| formula | space group | case | method | atomic volume [Å³/atom] |
|---|---|---|---|---|
| monoclinic AsS3Zn | C2/m, no. 12 | - | HSE06+D3(BJ) | 19.9 |
| tetragonal Hf2MgRh | P4mm, no. 99 | under 6 GPa | revTPSS | 17.8 |